Computed values

Rh₂PtAl₄ [R-3m] was studied in HSE06 hybrid DFT, where its average volume per atom equals 14.7 Å³/atom.
Ag₂Cd₂InGa [Pm] was studied in r2SCAN meta-GGA, where its average volume per atom equals 20.0 Å³/atom.